Computed values

With PBE0@PBE, we obtain for orthorhombic LiZnF$_3$ in #63 (pressurized to 8 GPa) a computed band gap of 7.9 eV.

With rVV10, we obtain for tetragonal AlSb in #123 a computed band gap of 0.0 eV. When AlSb (F-43m) is measured, the band gap is 1.58 eV (indirect).